Simulation summary

According to N12, Ti3TaNb2W3Al3 (Imm2) has a volume of 16.0 Å³ per atom.